{"formula": "gamma-Si3N4", "sg": "Fd-3m", "xc": "GGA-PBEsol", "relative total energy (I-43d phase taken as zero) [meV per atom]": -5.77}